Calculated properties

crystal & symmetry & functional & result \\
\hline
(100) MnIrBe₂ surface & Fm-3m & r²SCAN & surface energy 2.34 J m⁻² \\
Ni₂OH₂ & P1 & r²SCAN+rVV10 & volume 9.8 Å^3/atom \\
SrBiMn2ScO3 & I4mm & HSE & computed E_gap 1.93 eV \\
LaAlSiS₅ & Fmmm & r²SCAN+rVV10 & magnetic moment per atom 0.00 Bohr magnetons per atom \\